Calculated properties

| crystal | space group | case | theory | remark | result |
|---|---|---|---|---|---|
| non-crystalline InGaZnO4 formed by cooling at 3 kelvin per picosecond | - | O atom (neighbours Ga at 1.83 Å (which has 4 O), Zn at 1.94 Å (4 O), In at 2.14 Å (5 O); H at 2.25 Å; 2.25 Å from the defect) at interstitial H (charge 0; as H on metal; nearest metals Zn at 1.7 Å, Ga at 2.1 Å, Zn at 2.8 Å, Ga at 3.2 Å and In at 3.4 Å) | r2SCAN meta-GGA | a learned potential made the glass; this form is never the stable one in HSE06 | s contribution to the local spin moment in the PAW sphere 0.009 electrons; on-site p spin magnetisation within the PAW radius 0.120 electrons |
| free-standing rock-salt (Fm-3m) MgO(110) slab with 10 cation layers | - | bare | r2SCAN on r2SCAN+rVV10 geometries | not checked against measurements | surface energy per unit area (mean of both faces) 2.52 J/m2; energy relative to the bulk rock salt (Fm-3m) phase 389.7 meV per cation; abs. face-to-face vacuum-level offset 0.00 eV |
| the gas-phase dissociative electron attachment e⁻ + WFCl → WCl + F⁻ | - | - | CCSD(T)//ωB97X-D3(BJ) | not checked against measurements; includes a large, rough spin-orbit shift; a ground state's spin is unsure | thermochemical threshold at 0 K 2.68 eV |
| alpha-Al2O3 | R-3c | P on Al's site, net spin 0 μB at charge -2 and 1 μB at charge -3 | DD-r2SCAN | a lower electronic state was found; one charge is never the lowest (negative U); such values missed their lab check | vertical defect-to-conduction-band transition energy, initial charge -3 4.19 eV; vertical optical emission energy, defect to valence band, charge -3 before capture 5.96 eV |
| gaseous SbH2(SH) | - | name: dihydrido(sulfanyl)antimony | ωB97M-V without VV10//ωB97X-D3(BJ) | not checked against measurements | orientationally averaged static electronic polarizability 10.0 Å³ |
| amorphous SiO2 with an areal OH density of 4.1 groups/nm² | - | reaction O-H* + O-BCl2* → (O)2BCl* + HCl (later ligand exchange; following O-H* + BCl3 → O-BCl2* + HCl; the grafted B is bonded to one O and one OH of the surface), 1.45 nm² cell | rev-vdW-DF2//r2SCAN+rVV10 | not checked against measurements; one patch of a glass that a learned potential made | reaction energy including product desorption -0.12 eV; reaction energy to the adsorbed products, before desorption -0.35 eV; desorption energy of the gaseous product 0.24 eV |
| amorphous In-Ga-Zn-O (In:Ga:Zn = 5:1:6) | - | Zn atom (bonded to 4 O at 1.92 to 2.01 Å), defect-free, quenched sample 3 | HSE06 on r2SCAN geometries | such values missed their lab check; a learned potential made the glass | QCC C_Q for Zn-67 17.1 MHz |
| free pair of neutral tellurium and hafnium atoms | - | lowest electronic state found, relative to the separate atoms | scalar-relativistic r2SCAN | not checked against measurements | pair potential V(r) at r = 0.9 Å 449.8 eV; pair potential V(r) at r = 1 Å 288.2 eV |
| beta-Si3N4 | P63/m | interstitial C atom (C_i), net spin 1 μB at charge +3 and 0 μB at charge +2, in a metastable form at charge +2 | DD-r2SCAN | such values missed their lab check | relaxation energy in charge state +3, from the equilibrium geometry of charge state +2 1.70 eV; HR factor, q = +3, starting at the q = +2 geometry 23; ħΩ (charge +3, +3/+2 configuration coordinate) 68 meV; relaxation energy in charge state +2, from the equilibrium geometry of charge state +3 1.68 eV; HR factor, q = +2, starting at the q = +3 geometry 20; ħΩ (charge +2, +3/+2 configuration coordinate) 80 meV |
| gas-phase reaction AlMe2(iPr) → AlHMe2 + propene | - | - | PBE0-D3(BJ) | not checked against measurements | enthalpy of reaction at 298 K 110.7 kJ mol⁻¹; reaction entropy at a temperature of 298 K and a pressure of 1 bar 151 J/(mol K) |
| gas-phase dissociative ionization e⁻ + AcOEt → CH3C(O)OCH2⁺ + CH3 + 2 e⁻ | - | parent molecule: ethyl acetate | PBE0-D3(BJ)//ωB97X-D3(BJ) | - | thermochemical threshold at 0 K 11.04 eV |
| amorphous In-Ga oxide (In:Ga = 1:5) | - | O vacancy holding one H (charge 0; as H on metal; the missing O was bonded to 1 In and 2 Ga; nearest metals Ga at 1.8 Å, Ga at 2.0 Å, In at 2.1 Å, Ga at 3.6 Å and Ga at 3.6 Å) | HSE06 hybrid DFT | not checked against measurements; a learned potential made the glass; it may ionize in a larger cell | energy above the average of the two neighbouring charge states (positive values indicate a form that is never stable) 0.28 eV |